intermetallic MoIr₂Al (space group P4/mmm), (110)-oriented surface, 6.0 Å thin film | HISS (remark: doubtful: it includes the strain energy of another functional's geometry) | E_surf: 3.36 J m⁻²
NiSbS (space group P213), (001) surface, 5.9 Å film | DFT-LDA (remark: doubtful: it includes the strain energy of another functional's geometry) | E_surf: 0.79 J m⁻²
intermetallic Sr₂Ca₂Mg (space group I4/mmm), (100)-oriented surface, 4.2 Å thin film | HSE06 hybrid DFT (remark: doubtful: it includes the strain energy of another functional's geometry) | E_surf: 0.48 J m⁻²
intermetallic Hf₂ZrCo₃ (space group P4/mmm), (110)-oriented surface, 8.8 Å thin film | HSE06 hybrid DFT (remark: doubtful: it includes the strain energy of another functional's geometry) | E_surf: 2.32 J m⁻²
intermetallic MnAuAg (space group I4mm), (110)-oriented surface, 11.8 Å thin film | PET-OMat-S (machine-learned potential) | E_surf: 0.92 J m⁻²
Au3Ag3In2 (space group P3m1), (11-20) surface, 5.9 Å film | PET-OMat-S (machine-learned potential) | E_surf: 0.50 J m⁻²
intermetallic NiAu₆Cu₅ (space group Immm), (001)-oriented surface, 11.9 Å thin film | HSE03 (remark: doubtful: it includes the strain energy of another functional's geometry) | E_surf: 1.12 J m⁻²
UPdGa (space group P-62m), (10-10) surface, 11.7 Å film | DFT (PBEsol) | E_surf: 1.81 J m⁻²
MgCdZn3Te5 (space group Imm2), (100) surface, 8.8 Å film | HSE06 hybrid DFT | E_surf: 0.27 J m⁻²
ThCr2Si2-type Co₂Si₂Sr, (100)-oriented surface, 3.9 Å thin film | r2SCAN meta-GGA | E_surf: 1.72 J m⁻²
intermetallic Pd₂NiAu (space group R3̄m), (101̄0)-oriented surface, 5.6 Å thin film | r2SCAN meta-GGA | E_surf: 1.56 J m⁻²
intermetallic Zr₄AuGa (space group P4/mcc), (101)-oriented surface, 6.3 Å thin film | HSE06 hybrid DFT (remark: doubtful: it includes the strain energy of another functional's geometry) | E_surf: 1.69 J m⁻²